Computed values

| Formula | Symmetry | Functional | E<sub>form</sub> [eV/atom] |
|---|---|---|---|
| FeZrCl<sub>6</sub> | P-31c, trigonal | r2SCAN+rVV10 | -1.8 |
| BaMg<sub>2</sub>P<sub>2</sub> | Pnma, orthorhombic | r2SCAN+rVV10 | -1.1 |
| Ta<sub>3</sub>Co<sub>2</sub>Ge<sub>3</sub>C | P6<sub>3</sub>/mcm, hexagonal | r²SCAN | -0.3 |
| Mg(PO2F2)2·2H2O | P-1 | HSE06+D3 | -2.2 |